DFT results

crystal	space group	theory	remark	enthalpy of formation [eV per atom]	lab value
KSrGeO3F	No. 187	DFT-r2SCAN	-	-2.37	-
HfW2C2	R-3m	MACE-MPA-0 (machine-learned potential)	-	-0.45	-
B2CO	I-42d	DFT-HSE06	-	-0.95	-
SrVCoP2	No. 119	DFT (LDA)	doubtful: it includes the strain energy of another functional's geometry	-0.92	-
Al4Zr3C6	No. 166	BLYP	doubtful: it includes the strain energy of another functional's geometry	-0.67	-
FeAl2	No. 70	optB88-vdW	doubtful: it includes the strain energy of another functional's geometry	-0.31	FeAl2 (P-1): formation enthalpy -18.9 kcal/mol (298 K)
RhSn	No. 12	PET-OMat-S (machine-learned potential)	-	-0.39	-
La2AgPtGa4Al8	No. 139	r²SCAN+rVV10	-	-0.58	-
RhAgNiAl5	P3m1	DFT (LDA)	doubtful: it includes the strain energy of another functional's geometry	-0.43	-
BaAuZn2Ge	No. 107	r²SCAN+rVV10	doubtful: it includes the strain energy of another functional's geometry	-0.51	-
PbZn5S4Se2	No. 156	DFT-PBEsol	-	-0.66	-
B3AlNP3	No. 38	DFT-PBEsol	-	-0.46	-
CaRhIn2	No. 63	vdW-DF	doubtful: it includes the strain energy of another functional's geometry	-0.49	-
LaLuCl2Br4	No. 5	DFT (LDA)	doubtful: it includes the strain energy of another functional's geometry	-2.26	-
MnRu2PtNi4	No. 123	MACE-MPA-0 (machine-learned potential)	-	0.05	-
Na4SrTe2F2	No. 123	DFT (LDA)	doubtful: it includes the strain energy of another functional's geometry	-1.64	-
RuGe2	No. 64	DFT-r2SCAN	-	-0.06	-
BeAg2SnTe4	No. 1	DFT-PBEsol	-	-0.11	-
RuNi2AgCu4	No. 166	DFT-PBEsol	-	0.24	-
B19 MoPt	-	DFT-PBEsol	-	-0.36	-
CsNaLiSb	No. 11	DFT-HSE06	doubtful: it includes the strain energy of another functional's geometry	-0.53	-
ordered IrAsTe0.75Se0.25	No. 146	MACE-MPA-0 (machine-learned potential)	-	-0.44	-
CrAg3Se4	No. 215	DFT-r2SCAN	doubtful: it includes the strain energy of another functional's geometry	-0.19	-
CaNb2In4	No. 139	OFR2	-	-0.20	-